First-principles data

S substituting for Al at the Σ3 (111)[1-10] symmetric tilt grain boundary in CsCl-type IrAl, one solute atom per 0.62 nm²
functional: DFT (PBEsol)
remark: not checked against measurements
solute segregation energy to the energetically preferred site from a substitutional site in bulk IrAl (negative if bound): -1.45 eV